First-principles data

* Ni2In-type NiMnGe: r²SCAN computed bandgap energy 0.00 eV
* NpYK2Te4 in P2/m: HSE computed minimum direct band gap 1.81 eV
* erbium stannate in Fd-3m: r²SCAN EFG Vzz (Sn) 10.5 ×10²¹ V/m², electric field gradient asymmetry η at the tin nucleus 0.00
* half-Heusler NiMnAs: r2SCAN + SOC magnetization due to electron spin 1.06 T
* C14H14N4S2 in P21/c: r2SCAN+rVV10 convex hull distance ΔE_hull 203 meV per atom, cohesive energy (E_coh) 4.89 eV atom⁻¹, calculated density 1.48 g/cm³
* Ni7Pd in Fm-3m: r²SCAN shortest Ni–Ni distance 2.51 Å, minimum Ni–Pd interatomic distance 2.51 Å
* Zn3Au2Sc in P6/mmm: r²SCAN (remark: metallic, and in good metals electrons carry most of the heat) bulk modulus divided by modulus of rigidity 2.30, speed of longitudinal sound waves 4.28 km s⁻¹, S-wave velocity VS 2.24 km s⁻¹, average sound velocity 2.51 km s⁻¹, Debye temp. 291 K, minimal lattice thermal conductivity (k_min) 0.74 W m-1 K-1
* Co5FeSc6 in Immm: r²SCAN average partial charge on scandium by Bader partitioning 1.41 e, average partial charge on iron by Bader partitioning -1.23 e, average partial charge on cobalt by Bader partitioning -1.45 e